Simulation summary

Calculations on interstitial H (charge -1; with two electrons trapped on metals) in a-InGaZnO (In:Ga:Zn = 5:1:3) with r²SCAN (remark: not checked against measurements; a learned potential made the glass; with the core hole its sign may differ; most sites may ionize in a larger cell; some sites aren't minima in HSE06; most sites include a lasting rearrangement of the glass; most sites are probably less stable than at charge +1) yield a site-to-site 1σ variation in the initial-state O 1s CLS for 26 sites, each an average over O within 4 Å of the defect other than hydroxyl O, relative to the same atoms without the defect of 0.09 eV.

With r²SCAN, we obtain for an O vacancy holding one H (charge +1) in amorphous In-Ga-Zn oxide (In:Ga:Zn = 2:3:1) (remark: not checked against measurements; a learned potential made the glass; with the core hole its sign may differ; some sites include a lasting rearrangement of the glass) a 1σ spread over 24 sites of the initial-state O 1s core-level shift, site-averaged over O atoms within 4 Å of the defect, relative to those atoms without the defect of 0.13 eV.

With r²SCAN, we obtain for interstitial H (charge -1; with two electrons trapped on metals) in amorphous indium-gallium oxide (3:1 In:Ga) (remark: not checked against measurements; a learned potential made the glass; with the core hole its sign may differ; most sites may ionize in a larger cell; some sites aren't minima in HSE06; some sites include a lasting rearrangement of the glass; most sites are probably less stable than at charge +1) a site-to-site 1σ variation in the initial-state O 1s CLS for 32 sites, each an average over O within 4 Å of the defect other than hydroxyl O, relative to the same atoms without the defect of 0.10 eV.